formula, case, method, remark, result
"slab model of the monoclinic ZrO2 (001) surface (P21/c, free-standing, 6 cation layers)", with 1 HCl taken up on each face per 27 Å² cell, r²SCAN on r²SCAN+rVV10 geometries, not checked against measurements; sensitive to the arrangement of H, absolute difference in E_vac between the top and bottom surfaces 0.04 eV
"slab model of the monoclinic HfO2 (001) surface (P21/c, free-standing, 2 cation layers)", with 2 H2O taken up on each face per 26 Å² cell, PBEsol on r²SCAN+rVV10 geometries, not checked against measurements; sensitive to the arrangement of H, absolute difference in E_vac between the top and bottom surfaces 0.00 eV
"slab model of the monoclinic Hf0.5Zr0.5O2 (001) surface (P21/c, free-standing, 6 cation layers)", "Hf and Zr in alternate planes, with 2 HCl taken up on each face per 27 Å² cell", r²SCAN+rVV10, not checked against measurements; sensitive to the arrangement of H, absolute difference in E_vac between the top and bottom surfaces 0.16 eV; shift in bulk-based ionization potential from the bare-slab value (averaged over both surfaces) 1.29 eV
"β-Ga2O3(-201) slab in vacuum (6 cation layers, bulk space group C2/m)", "indexed on a 12.2 × 3.0 × 5.8 Å cell, 2×1 cell, with 2 HF taken up on each face per 45 Å² cell", PBEsol on r²SCAN+rVV10 geometries, not checked against measurements; sensitive to the arrangement of H, absolute difference in E_vac between the top and bottom surfaces 0.00 eV